With r2SCAN+U, we obtain for CoP4O12 (P21) a Bader volume averaged over Co sites of 7.5 Å3, a Bader volume averaged over P sites of 2.9 Å3 and a Bader volume averaged over O sites of 16.4 Å3.

With DFT (r2SCAN), we obtain for BaAgInF6 (#149) an effective mass of electrons of 0.59 m0.

Calculations on Sr2Pd3Ga4Sn (#115) with DFT (r2SCAN) yield a K0 of 79 GPa.

With r2SCAN+rVV10, we obtain for CsAgZnSe2 (Cmme) an effective mass of electrons of 0.29 m0.

Calculations on SrAg5Ga2 (Immm) with DFT (r2SCAN) yield a colour parameter L* of 90, an a* of -2, a CIELAB b* of 10 and a colour coordinate C* (CIELAB) of 10.

Calculations on Ag2InAsS4 (#1) with DFT (r2SCAN) yield a modulus of rigidity of 14.7 GPa, a modulus of elasticity of 39.1 GPa, a Poisson's ratio of 0.33, a density of 5.27 g/cc, a B of 36.4 GPa and an elastic anisotropy (universal index) of 1.3.

With DFT (r2SCAN), we obtain for Li3In2 (#166) an average imaginary part of the interband relative permittivity (800–2500 nm) of 7.0.

Calculations on Ca3Ni2Zn9 (#71) with DFT (r2SCAN) yield a width of the hyperbolic frequency range of 0.00 eV and an average imaginary part of the interband relative permittivity (800–2500 nm) of 46.